HISS gives N interstitial defect near the interface between SiO2 and the underlying Si3N4 (site in a-SiO2 at 1.7 Å from interface no. 1, coordinated by 3 Si in the +1 state and by 2 Si in the -3 state) (remark: one site in one model; a metastable level in HSE06; includes a wider rearrangement of the stack; the defect moves or rebonds away from this site; not converged with the cell's size; its depth differs with its charge; the same calculation in HSE06 missed its lab check) a transition level above valence band of amorphous Si3N4 (-1/-2) of 2.21 eV and a transition level above valence band of amorphous Si3N4 (-2/-3) of 2.35 eV.